Formula & Symmetry & Case & Theory & Remark & Result & experiment \\
\hline
Ba2CrNbO6 & Fm-3m & - & rVV10 & not the ground state & largest spin moment on one atom 2.650 μB & - \\
W3Mo2S10 & - & two-dimensional structure & HSE12s & - & ionization potential 6.21 eV & - \\
CaYPt2 & Amm2, #38 & (010) surface plane, 9.6 Å slab & r²SCAN+SOC & - & density of states within about 0.2 eV of the Fermi level 0.537 states/eV per atom & - \\
Na2CaBr4 & C2/m, #12 & - & r²SCANh & - & calculated band gap 5.63 eV & - \\
Co3Si & P63/mmc & Ru substituting for Co, 1 in 18 & r2SCAN & - & substitution energy 0.20 eV & - \\
Au5Ag2Cu & I4/mmm & - & PBEsol & - & shear modulus (Hill average) 30.04 GPa; Young's modulus (Hill average) 84.76 GPa; elastic constant C11 176.6 GPa; elastic constant C12 151.1 GPa; elastic constant C13 146.6 GPa; elastic constant C33 183.1 GPa & - \\
V2Te3 & R-3, #148 & - & PBEsol+DMFT & not the ground state & largest lasting moment of a d shell in the paramagnet 2.173 μB; largest instantaneous moment of a d shell 2.666 μB; mass enhancement of the quasiparticles 4.287 & - \\
La2CoSi & R3m, #160 & - & r2SCAN & - & lattice constant a 4.091 Å; lattice constant c 23.31 Å; density 5.380 g/cm³; mean distance to the nearest neighbour 2.683 Å; shortest distance between two atoms 2.362 Å & - \\
ScAu2Zn2Ga & P-3m1 & (11-20) surface, 6.7 Å film & SevenNet-l3i5 (machine-learned potential) & - & surface energy 0.71 J/m² & - \\
Mn3Ga & P6_3/mmc, #194 & - & HSE06 & not the ground state; doubtful: the cells may be in different spin or electronic states, so their differences needn't come from the stated change & net moment 2.48 μB per atom & Mn3Ga (tetragonal D0_22, I4/mmm): saturation moment per atom = 0.25 μB (approximate value) \\
SnGeSeTe & R3m, #160 & (11-20) surface plane, 6.3 Å slab & PBEsol & - & surface energy 0.44 J/m² & - \\
TaIrCoAl & P4mm, #99 & neutral antisite Al on the Ta sublattice (AlTa), supercell size: 32 atoms & vdW-DF-cx & - & density of states within about 0.4 eV of the Fermi level 0.637 states/eV per atom & - \\